Simulation summary

formula & symmetry & theory & volume [Å³/atom] \\
\hline
Ni$_3$Ir$_{13}$ & Amm2 & r2SCAN meta-GGA & 13.7 \\
CaZrN2 & I41/amd & r2SCAN meta-GGA & 13.2 \\
MgNiAs$_2$O$_6$ & P1 & r²SCAN+U & 12.2 \\
brownmillerite Ca$_2$FeAlO$_5$ & - & r²SCAN+U & 12.0 \\